Task: estimate the PBE+D3(BJ) result for a neutral lanthanum vacancy in LaBiAl2O6 in I-42m, no. 121 (40-atom cell, from the pure elements) (remark: doubtful: it includes the strain energy of another functional's geometry).
Answer: formation enthalpy 13.56 eV

Q: What does PET-OMAD-S (machine-learned potential) give for neutral indium on the antimony site in InAlAsSb in Pmm2, no. 25 (32-atom cell, from the pure elements)?
A: The formation enthalpy is 1.55 eV.

Task: estimate the GGA-PBEsol result for neutral tantalum on the zinc site (site 1 of 2) in Zn3Ta2O8 in C2/c, no. 15 (26-atom cell, from the pure elements).
Answer: formation enthalpy 1.71 eV

Task: estimate the PBE+D3 result for neutral indium on the aluminum site in In3Al2P5 in Imm2, no. 44 (30-atom cell, from the pure elements) (remark: doubtful: it includes the strain energy of another functional's geometry).
Answer: formation enthalpy 0.75 eV

Task: estimate the PET-OMat-S (machine-learned potential) result for a neutral germanium vacancy (site 2 of 13) in Ge13Si in R3m, no. 160 (42-atom cell, Ge-rich).
Answer: formation enthalpy 2.37 eV

Task: estimate the GGA-PBEsol result for a neutral aluminum vacancy in Al3GaN4 in Pm-3m, no. 221 (32-atom cell, from the pure elements).
Answer: formation enthalpy 7.47 eV

Q: What does r²SCAN give for a neutral Ti-on-Sn antisite (site 1 of 2) in TiSn3O8 in C222 (36-atom cell, from the pure elements) (remark: doubtful: it includes the strain energy of another functional's geometry)?
A: The formation enthalpy is -4.06 eV.

Q: What does GGA-PBE give for a neutral germanium vacancy (site 6 of 6) in SnSiGe2 in P3m1, no. 156 (36-atom cell, from the pure elements) (remark: doubtful)?
A: The formation enthalpy is 1.08 eV.

Q: What does GGA-PBEsol give for a neutral S vacancy in CdZn3S2Se2 in Cmm2 (32-atom cell, from the pure elements)?
A: The formation enthalpy is 3.18 eV.

Task: estimate the GGA-PBE result for a neutral oxygen vacancy (next to 2 Sb and 1 Zn) in ZnSb2O4 in P42/mbc, no. 135 (28-atom cell, from the pure elements).
Answer: formation enthalpy 3.34 eV

Task: estimate the PET-OMat-S (machine-learned potential) result for a neutral Y-on-Sc antisite (site 1 of 2) in YSc2InN4 in I-4m2 (32-atom cell, from the pure elements).
Answer: formation enthalpy 0.40 eV

Task: estimate the LDA result for a neutral Cu interstitial in CuAlTe2 in R3m (28-atom cell, from the pure elements) (remark: doubtful: it includes the strain energy of another functional's geometry).
Answer: formation enthalpy 1.02 eV

Q: What does MACE-MPA-0+D3(BJ) (machine-learned potential) give for a neutral tungsten vacancy in WMoS2Te2 in P3m1, no. 156 (24-atom cell, from the pure elements)?
A: The formation enthalpy is 2.10 eV.

Q: What does SevenNet-0 (machine-learned potential) give for a neutral zinc vacancy in Mg2CdZnO4 in P3m1, no. 156 (32-atom cell, from the pure elements)?
A: The formation enthalpy is 5.30 eV.

Q: What does r²SCAN give for neutral antimony on the gallium site (site 2 of 3) in GaAlSb2 in Pm, no. 6 (24-atom cell, from the pure elements) (remark: doubtful)?
A: The formation enthalpy is 2.03 eV.

Task: estimate the WC result for a neutral In interstitial in CuInS2 in P63/mmc (32-atom cell, from the pure elements) (remark: doubtful: it includes the strain energy of another functional's geometry).
Answer: formation enthalpy 0.05 eV

Task: estimate the MACE-MPA-0 (machine-learned potential) result for a neutral O vacancy (site 2 of 8) in Ge2SnSiO8 in P1 (36-atom cell, from the pure elements).
Answer: formation enthalpy 3.67 eV

Q: What does GGA-PBEsol give for neutral interstitial carbon in ReRuB4 in P-6m2, no. 187 (24-atom cell, from the pure elements)?
A: The formation enthalpy is 5.47 eV.

Task: estimate the RPBE result for a neutral indium vacancy (4-fold site) in CuIn5O8 in F-43m, no. 216 (28-atom cell, from the pure elements).
Answer: formation enthalpy 5.32 eV

Q: What does MACE-MPA-0 (machine-learned potential) give for a neutral Si-on-Ge antisite in Si3C2Ge in Pmm2 (24-atom cell, from the pure elements)?
A: The formation enthalpy is -0.22 eV.

Task: estimate the GGA-PBE result for neutral sulfur on the selenium site (site 2 of 2) in Cd5SSe4 in Imm2, no. 44 (30-atom cell, from the pure elements).
Answer: formation enthalpy -0.03 eV

Task: estimate the PET-OMat-S (machine-learned potential) result for neutral aluminum on the ruthenium site in CsCl-type RuAl (32-atom cell, Al-rich).
Answer: formation enthalpy -1.16 eV

Task: estimate the GGA-PBE result for a neutral Co vacancy in delafossite PdCoO2 in R-3m (28-atom cell, from the pure elements).
Answer: formation enthalpy 2.94 eV

Task: estimate the LDA result for a neutral oxygen vacancy (next to 2 Ti and 1 V) in HfTi2VO8 in Cmmm, no. 65 (24-atom cell, from the pure elements).
Answer: formation enthalpy 4.83 eV

Task: estimate the GGA-PBE result for a neutral As-on-Se antisite in Zr2As3Se in P4mm (24-atom cell, from the pure elements).
Answer: formation enthalpy 0.63 eV

Q: What does PBE+D3(BJ) give for a neutral Cu interstitial in HfSSe in P3m1 (27-atom cell, from the pure elements)?
A: The formation enthalpy is 0.47 eV.

Q: What does PET-OMat-S+D3(BJ) (machine-learned potential) give for a neutral lithium vacancy in Li2S in Immm, no. 71 (under +3.6% of biaxial strain in the (110) plane, 24-atom cell, Li-rich)?
A: The formation enthalpy is 3.28 eV.

Q: What does GGA-PBEsol give for a neutral O vacancy (site 3 of 3) in MgMn4O6 in P-1 (33-atom cell, from the pure elements)?
A: The formation enthalpy is 4.39 eV.

Task: estimate the GGA-PBEsol result for neutral tantalum on the iron site in TaFe2 in Fd-3m, no. 227 (24-atom cell, Fe-rich).
Answer: formation enthalpy 1.71 eV

Task: estimate the PET-OMat-S (machine-learned potential) result for a neutral Ti-on-Mo antisite (site 3 of 3) in TiMo3CN3 in P3m1 (32-atom cell, from the pure elements).
Answer: formation enthalpy -1.74 eV

Task: estimate the GGA-PBE result for a neutral nitrogen vacancy (next to 1 Al and 2 Ta) in AlTaN2O in Cc, no. 9 (40-atom cell, from the pure elements).
Answer: formation enthalpy 4.32 eV

Task: estimate the MACE-MPA-0 (machine-learned potential) result for a neutral Ti-on-Ba antisite in rhombohedral BaTiO3 in R3m (35-atom cell, from the pure elements).
Answer: formation enthalpy 2.29 eV